[GW (G0W0@PBE)] MoWSSe₃ in P3m1, -2.25% biaxial strain in (0001), no Poisson relaxation: computed band gap = 1.13 eV
[HSE06@PBE] AlB₃N₂P₂ in Cm: computed band gap = 1.65 eV